Simulation summary

Formula & Space group & Case & Theory & Result \\
\hline
orthorhombic Sn$_2$CSe$_6$ & C222 & at 4.5 GPa & DFT (PBE) & longest C–neighbour distance in the first coordination sphere 1.968 Å; volumetric change -14.11 % \\
Nb4MnC2S4 & P2/m, #10 & [100] axis strained uniaxially by +2% & DFT (PBEsol) & longest C–neighbour distance in the first coordination sphere 2.248 Å; average strain perpendicular to the loading direction -0.447 % \\
TaSi2C3 & Imm2 & +1% biaxial strain in the (001) plane & rev-vdW-DF2 & longest C–neighbour distance in the first coordination sphere 1.819 Å; lattice strain Δd/d$_0$ of the (001) planes -0.578 % \\
monoclinic ordered Sn$_{0.2}$Si$_{0.8}$C & Cm & +0.5% uniaxial strain along [010] & DFT (PBEsol) & longest C–neighbour distance in the first coordination sphere 2.154 Å; average strain perpendicular to the loading direction -0.083 % \\
Ta4VCN4 & Cm & -1.5% uniaxial strain along [001] & DFT (r2SCAN) & longest C–neighbour distance in the first coordination sphere 2.244 Å; average strain perpendicular to the loading direction 0.375 % \\
monoclinic Si$_4$C & C2/m & at 3 GPa & DFT (PBEsol) & longest C–neighbour distance in the first coordination sphere 1.964 Å; volumetric change -2.667 % \\
orthorhombic Ge$_3$C$_2$ & Imm2 & at 4 GPa & rev-vdW-DF2 & longest C–neighbour distance in the first coordination sphere 1.936 Å; volumetric change -3.549 % \\
Ti4CN3 & Cmmm & - & DFT (PBE) & longest C–neighbour distance in the first coordination sphere 2.124 Å \\
orthorhombic CSi$_7$ & Amm2 & -1.2% biaxial strain in the (100) plane & DFT (r2SCAN) & longest C–neighbour distance in the first coordination sphere 2.133 Å; lattice strain Δd/d$_0$ of the (100) planes 0.722 % \\
orthorhombic Zr$_2$CSi & Pmmn & - & DFT (r2SCAN) & longest C–neighbour distance in the first coordination sphere 2.589 Å \\
monoclinic Ge$_3$Si$_2$C$_3$ & Pm & +0.8% biaxial strain in the (100) plane & DFT (PBEsol) & longest C–neighbour distance in the first coordination sphere 2.047 Å; lattice strain Δd/d$_0$ of the (100) planes -0.672 % \\
Ta5NbC6 & Pmmm & -1.5% biaxial strain in the (001) plane & DFT (PBE) & longest C–neighbour distance in the first coordination sphere 2.244 Å; lattice strain Δd/d$_0$ of the (001) planes 0.879 % \\
monoclinic HfZrCN & Cm & -0.8% uniaxial strain along [100] & DFT (LDA) & longest C–neighbour distance in the first coordination sphere 2.281 Å; average strain perpendicular to the loading direction 0.191 % \\
monoclinic ordered Ta$_{0.5}$Nb$_{0.5}$C & Cm & -1% uniaxial strain along [001] & DFT (PBEsol) & longest C–neighbour distance in the first coordination sphere 2.235 Å; average strain perpendicular to the loading direction 0.256 % \\
monoclinic Sn$_2$Si$_2$Ge$_3$C & Cm & +3% biaxial strain in the (100) plane & DFT (PBE) & longest C–neighbour distance in the first coordination sphere 2.311 Å; lattice strain Δd/d$_0$ of the (100) planes -1.157 % \\
GeSi3C3Sn & Pm & at 7.5 GPa & DFT (LDA) & longest C–neighbour distance in the first coordination sphere 1.915 Å; volumetric change -4.487 % \\